{"compound": "Nb13Au3", "space_group": "Amm2", "system": "neutral gold-on-niobium antisite (AuNb) (site 2 of 7), 32-atom cell, Nb-rich growth conditions", "method": "MACE-MPA-0 (machine-learned potential)", "defect formation energy [eV]": 0.14}
{"compound": "W3Rh5", "space_group": "Amm2", "system": "neutral vacant tungsten site (VW) (site 2 of 3), 32-atom cell, W-rich growth conditions", "method": "MS0", "remark": "doubtful: it includes the strain energy of another functional's geometry", "defect formation energy [eV]": 2.44}
{"compound": "SrCaY4S8", "space_group": "R3m", "system": "neutral vacant sulfur site (VS) (next to 1 Ca, 1 Sr and 2 Y), 28-atom host supercell, chemical potentials taken from the elemental phases", "method": "HSE06", "remark": "doubtful: it includes the strain energy of another functional's geometry", "defect formation energy [eV]": 4.73}
{"compound": "TaTe2H", "space_group": "R3m", "system": "neutral H vacancy, 28-atom cell, from the pure elements", "method": "r2SCAN+D3(BJ)", "defect formation energy [eV]": 0.59}
{"compound": "Ca2Au4Zn3Sn", "space_group": "P-4m2", "system": "neutral calcium-on-zinc antisite (CaZn) (5-fold site), 30-atom host supercell, chemical potentials taken from the elemental phases", "method": "LDA", "remark": "doubtful: it includes the strain energy of another functional's geometry", "defect formation energy [eV]": 0.19}
{"compound": "W3MoSSe7", "space_group": "Pm", "system": "neutral vacant tungsten site (VW) (site 2 of 3), 24-atom host supercell, chemical potentials taken from the elemental phases", "method": "r2SCAN+SOC", "remark": "doubtful: it includes the strain energy of another functional's geometry", "defect formation energy [eV]": 4.79}
{"compound": "GaAl7As4Sb4", "space_group": "R3m", "system": "neutral vacant antimony site (VSb) (site 2 of 4), 48-atom host supercell, chemical potentials taken from the elemental phases", "method": "SOGGA", "remark": "doubtful: it includes the strain energy of another functional's geometry", "defect formation energy [eV]": 2.44}
{"compound": "Ta4CuTe4Se4", "space_group": "I-4m2", "system": "neutral copper interstitial (Cu(i)), 26-atom host supercell, chemical potentials taken from the elemental phases", "method": "HSE06", "remark": "doubtful: it includes the strain energy of another functional's geometry", "defect formation energy [eV]": -0.03}
{"compound": "HfZr5N3", "space_group": "Cmmm", "system": "neutral vacant zirconium site (VZr) (site 3 of 4), 36-atom host supercell, chemical potentials taken from the elemental phases", "method": "r2SCAN+SOC", "remark": "doubtful: it includes the strain energy of another functional's geometry", "defect formation energy [eV]": 4.09}
{"compound": "MgAgCu2", "space_group": "I-4m2", "system": "neutral Ag vacancy, 32-atom cell, from the pure elements", "method": "r2SCAN", "defect formation energy [eV]": 0.94}
{"compound": "ZrRuSi", "space_group": "Cc", "system": "neutral vacant zirconium site (VZr) (9-fold site), 36-atom host supercell, chemical potentials taken from the elemental phases", "method": "PBEsol", "defect formation energy [eV]": 4.07}
{"compound": "TaP (tantalum phosphide)", "space_group": "I41md", "system": "neutral phosphorus interstitial (P(i)), 36-atom cell, P-rich growth conditions", "method": "MACE-MPA-0 (machine-learned potential)", "defect formation energy [eV]": 2.66}
{"compound": "CoNiW2P4", "space_group": "P-3m1", "system": "neutral vacant tungsten site (VW), 32-atom host supercell, chemical potentials taken from the elemental phases", "method": "SevenNet-l3i5 (machine-learned potential)", "defect formation energy [eV]": 1.87}
{"compound": "ScRhIn5", "space_group": "P4/mmm", "system": "neutral H interstitial, 28-atom cell, from the pure elements", "method": "optB88-vdW", "remark": "doubtful: it includes the strain energy of another functional's geometry", "defect formation energy [eV]": 0.67}
{"compound": "Ti4NbMo3C4", "space_group": "R3m", "system": "neutral Ti-on-Mo antisite, 24-atom cell, from the pure elements", "method": "HSE06", "remark": "doubtful: it includes the strain energy of another functional's geometry", "defect formation energy [eV]": -1.18}
{"compound": "ZrSeTe", "system": "neutral tellurium-on-selenium antisite (TeSe) in a sheet, 48-atom host supercell, chemical potentials taken from the elemental phases", "method": "BEEF-vdW", "remark": "doubtful: it includes the strain energy of another functional's geometry", "defect formation energy [eV]": 0.75}